Simulation summary

amorphous Al₂O₃ surface with an OH density of 7.2 nm⁻², reaction [C2F3O2]* + MoO2Cl2 → Cl* + [C2F3O2]MoO2Cl* at a full inhibitor layer of CF3COOH (bound by CF3COOH + OH* → C2O2F3* + H2O; 3.6 per nm²), less one molecule per cell,, 1.11 nm² cell; optB88-vdW//r2SCAN+rVV10 (remark: not checked against measurements; one patch of a glass that a learned potential made; the slab has a lower form); ΔETS (vs. separated reactants): 0.46 eV; activation energy Ea referenced to the adsorbed state: 1.62 eV
pristine W(110), reaction [CH3O3S]* + HfCp(NMe2)3 → NMe2* + [CH3O3S]Hf(C5H5)(NMe2)2* (HfCp(NMe2)3 = (cyclopentadienyl)tris(dimethylamido)hafnium) at a full inhibitor layer of methanesulfonic acid (bound by MeSO3H → CH3SO3* + ½ H2; 6.1 per nm²), 1.48 nm² cell; rev-vdW-DF2//r2SCAN+rVV10 (remark: not checked against measurements; from a constrained structure, not a true saddle); ΔETS (vs. separated reactants): 8.77 eV; activation energy Ea referenced to the adsorbed state: 9.50 eV
amorphous HfO2 with 6.7 OH per nm², reaction MoCl5 → MoCl4* + Cl* at a full inhibitor layer of acetic acid (bound by AcOH + OH* → C2H3O2* + H2O; 6.7 per nm²), less one molecule per cell,, 1.19 nm² cell; HSE06-D3(BJ)//r2SCAN+rVV10 (remark: not checked against measurements; a higher saddle may lie on the way; an unconfirmed saddle; one patch of a glass that a learned potential made); ΔETS (vs. separated reactants): 2.27 eV; activation energy Ea referenced to the adsorbed state: 3.78 eV; increase in TS energy caused by the inhibitor, relative to the uninhibited surface, each at its best site: 5.16 eV
amorphous SiO₂ surface with an OH density of 4.1 nm⁻², reaction O-H* + InCp → O-In* + CpH (InCp = (cyclopentadienyl)indium), 1.45 nm² cell; optB88-vdW//r2SCAN+rVV10 (remark: r2SCAN+rVV10 missed its lab check on barriers; one patch of a glass that a learned potential made; the slab has a lower form); ΔETS (vs. separated reactants): -0.19 eV
amorphous Si3N4 with 4.3 NH2 and 4.3 NH per nm², reaction [C4H10O3Si]H* + MoO2Cl2 → [C4H10O3Si]MoO2Cl* + HCl at a full inhibitor layer of butyltrihydroxysilane (bound by Si(nBu)(OH)3 + NH2* → SiC4H11O3* + NH3; 3.4 per nm²), less one molecule per cell,, 1.16 nm² cell; HSE06-D3(BJ)//r2SCAN+rVV10 (remark: not checked against measurements; its edge-sharing tetrahedra may be unusually reactive; one patch of a glass that a learned potential made; the reference layer relaxed to a lower form; the slab has a lower form); ΔETS (vs. separated reactants): -0.23 eV; activation energy Ea referenced to the adsorbed state: 1.15 eV; adsorbed-product state energy with respect to the isolated reactants: -0.45 eV; reaction energy to the fully separated products, referenced to the separated reactants: -0.40 eV
bare Ru(0001), reaction [C5H6O2]H* + Hf(MeCp)2Me(OMe) → [C5H6O2]Hf(MeCp)2(OMe)* + CH4 (Hf(MeCp)2Me(OMe) = methoxo(methyl)bis(methylcyclopentadienyl)hafnium) at a full inhibitor layer of acetylacetone (enol) (bound by Hacac → C5H7O2* + ½ H2; 2.5 per nm²), less one molecule per cell,, 1.57 nm² cell; r2SCAN+rVV10 (remark: not checked against measurements); ΔETS (vs. separated reactants): 0.33 eV; activation energy Ea referenced to the adsorbed state: 1.62 eV; adsorbed-product state energy with respect to the isolated reactants: -2.28 eV; reaction energy to the fully separated products, referenced to the separated reactants: -2.10 eV
amorphous Ta₂O₅ surface with an OH density of 4.7 nm⁻², reaction O-H* + HfCpCl3 → O-Hf(C5H5)Cl2* + HCl (HfCpCl3 = trichloro(cyclopentadienyl)hafnium), 1.27 nm² cell; HSE06-D3(BJ)//r2SCAN+rVV10 (remark: r2SCAN+rVV10 missed its lab check on barriers; one patch of a glass that a learned potential made; other bonds change too; the slab has a lower form); ΔETS (vs. separated reactants): -1.27 eV
TiN(100) (clean surface), reaction [C6H13S]* + MoO2Cl2 → Cl* + [C6H13S]MoO2Cl at a full inhibitor layer of hexanethiol (bound by HexSH → C6H13S* + ½ H2; 5.6 per nm²), less one molecule per cell,, 1.78 nm² cell; rev-vdW-DF2//r2SCAN+rVV10 (remark: not checked against measurements; a lower path may exist; from a constrained structure, not a true saddle; its electronic state is in doubt; the top may be a constrained point on the way into the layer); ΔETS (vs. separated reactants): -0.06 eV